DFT results

ZrWS<sub>2</sub>Te<sub>2</sub> (P3m1, trigonal) by rVV10 (remark: without LO-TO splitting) => ω<sub>max</sub>(Γ) 351 1/cm
GaAl<sub>2</sub>N<sub>3</sub> (P-3m1, trigonal), [0001], [1-100] shear strain component = +3.6% by DFT (PBEsol) (remark: without LO-TO splitting) => ω<sub>max</sub>(Γ) 766 1/cm
YZrInGa (F-43m) by hybrid DFT (HSE06) => DOS within ~0.2 eV of E<sub>F</sub> 1.009 states/eV per atom, average v<sub>F</sub> 3.492 10⁵ m/s
HfPt<sub>2</sub>Au (I4/mmm, tetragonal), (001) plane strained biaxially by +0.5% by hybrid DFT (HSE06) => frequency of the lowest Γ-point optical mode (negative values denote imaginary frequencies) 110.3 1/cm